- Sc2C(0001) (P-3m1) on RuGa2(111) (Fddd): r²SCAN+rVV10 smallest cross-interface atomic separation 2.66 angstrom, interfacial dipole -0.36 eV
- Au(111) (Fm-3m) on SiC(110) (F-43m): r²SCAN+rVV10 smallest cross-interface atomic separation 2.18 angstrom, interfacial dipole 0.22 eV
- P63/mcm Hf5Ge3(10-10) on Cmc21 Bi2GeO5(110): r²SCAN+rVV10 smallest cross-interface atomic separation 1.88 angstrom, interfacial dipole 1.38 eV
- Pm-3m ThRh3(100) on Fd-3m Ge(100): r²SCAN+rVV10 smallest cross-interface atomic separation 2.39 angstrom, interfacial dipole 0.34 eV
- InBO3(10-14) (R-3c) on SiO2(001) (P4_12_12): r²SCAN+rVV10 smallest cross-interface atomic separation 1.56 angstrom
- LaNi2(110) (Fd-3m) on GdGaO3(100) (Pnma): r²SCAN+rVV10 smallest cross-interface atomic separation 1.93 angstrom, interfacial dipole -1.62 eV
- Ti(10-10) (P6_3/mmc) on Te(10-10) (P3_121): r²SCAN+rVV10 smallest cross-interface atomic separation 2.65 angstrom, interfacial dipole -0.67 eV
- P6/mmm SrAg5(0001) on P-3m1 CaMg2As2(0001): r²SCAN+rVV10 smallest cross-interface atomic separation 2.64 angstrom, interfacial dipole 1.00 eV
- TiTe2(0001) (P-3m1) on MnF2(100) (P4_2/mnm): r²SCAN+rVV10 smallest cross-interface atomic separation 3.10 angstrom, interfacial dipole -0.58 eV
- FeRh(100) (Pm-3m) on CoF2(110) (P4_2/mnm): r²SCAN+rVV10 smallest cross-interface atomic separation 1.96 angstrom, interfacial dipole -1.75 eV
- Ti2AlC(0001) (P6_3/mmc) on Ca2Pt3O8(0001) (R-3m): r²SCAN+rVV10 smallest cross-interface atomic separation 1.98 angstrom
- Co2MnSi(111) (Fm-3m) on SrPo(100) (Fm-3m): r²SCAN+rVV10 smallest cross-interface atomic separation 2.70 angstrom